{"formula": "MoGeO2", "sg": "R-3m", "case": "(11-20) surface, 4.2 Å film", "xc": "r²SCAN", "⟨dNN⟩ [angstrom]": 2.051, "height difference between the highest and lowest nuclei in the film [angstrom]": 2.953, "shortest interatomic contact [angstrom]": 1.996}